The (110) surface of B2 KF (6.7 Å thin film) was studied in LAK, where its electron affinity (EA) equals 0.4 eV.
The (110) surface of β-RbCrCl3 (space group No. 12) (12.0 Å thin film) was studied in r2SCAN+rVV10 (remark: not the ground state; doubtful: it includes the strain energy of another functional's geometry), where its surface energy γ equals 0.2 J m⁻².
Within SOGGA, the (010) surface of orthorhombic TaCo (space group No. 63) (12.4 Å thin film) is found to have an electronic density of states near the Fermi level (within about 0.2 eV) of 1.157 states/eV per atom.
A neutral Sn vacancy in Pd5CuSn2 (space group Pbam) (32-atom cell, from the pure elements) was studied in HSE06 (remark: doubtful: it includes the strain energy of another functional's geometry), where its formation energy equals 2.4 eV.
The (10-10) surface of hexagonal Sc2ZnAl3 (space group No. 194) (9.2 Å thin film) was studied in HISS, where its electronic density of states near the Fermi level (within about 0.2 eV) equals 0.537 states/eV per atom.
A slab model of the (100) surface of Pt4Ni4Ga (≈8-Å-thick layer, indices in the ordered crystal's lattice basis) was studied in MS1, where its calculated E_gap equals 0.0 eV.
The (11-20) surface of trigonal GaAl2N2P (space group No. 156) (10.0 Å thin film) was studied in HISS, where its electron affinity (EA) equals 3.6 eV.
Within MEAM (force field), CrCo2 (space group Cmcm) is found to have a GH of 50.86 GPa, a Hill-averaged Young's modulus of 140.5 GPa, a Hill-averaged Poisson ratio of 0.381, a longitudinal wave speed cL in a polycrystal of 5.600 km/s, an isotropic aggregate VS of 2.457 km/s and a Debye temperature from elastic constants of 369.6 K.
Within r2SCAN+SOC, the (110) surface of cubic TiNb2Mo (space group No. 225) (4.5 Å thin film) is found to have an electronic density of states near the Fermi level (within about 0.2 eV) of 1.334 states/eV per atom.
orthorhombic CaLaNi4In2 (space group No. 25) was studied in r2SCAN+rVV10, where its electronic density of states near the Fermi level (within about 0.4 eV) equals 0.701 states/eV per atom.
Within r2SCAN, the neutral gallium vacancy (V_Ga) in orthorhombic In2GaBSb4 (space group No. 25) (pure-element reservoirs, 32-atom supercell) is found to have a formation energy of 1.9 eV.
A sheet of NiTeS (space group P3m1) (2 layers) was studied in rVV10 (remark: doubtful), where its workfunction equals 4.6 eV.
The (11-20) surface of trigonal K2AgCoH6 (space group No. 164) (11.2 Å thin film) was studied in r2SCAN+rVV10, where its electron affinity (EA) equals 2.0 eV.
Within PET-OMat-S (machine-learned potential), substitutional arsenic on the selenium site (As_Se) (next to 2 Cd and 4 Mg) in monoclinic Mg2Cd4S3Se3 (space group No. 10) (site fraction 1/6) is found to have a ΔE_sub of 2.1 eV.
Within HSE06, orthorhombic Sr8MgIn2 (space group No. 71) is found to have a calculated E_gap of 0.0 eV.
The (110) surface of tetragonal LaSb (space group No. 123) (14.6 Å thin film) was studied in PBEsol, where its surface energy γ equals 0.8 J m⁻².